Computed values

MgCd₃ZnS₃Se₂ in #1, P1 ordered phase, 47% dissimilar pairs
functional: DFT (PBEsol)
remark: doubtful: it relaxed to a cell whose proportions differ from the given one's by over 8%
theoretical E_gap: 1.12 eV

AlAgF₆ in #148, uniaxial strain ε = -1% along [0001]
functional: DFT (PBEsol)
mean atomic volume: 11.9 Å³/atom

SnW₂S₈ in #164
functional: r2SCAN+D3(BJ)
mean atomic volume: 26.0 Å³/atom

theta-Al₂O₃ in #12, shear strain of +2.25% between the [100] and [010] directions
functional: r2SCAN meta-GGA
hole effective mass (harmonic mean over directions): 4.062 m_0
E_strain: 1.994 meV/atom
τ: 3.012 GPa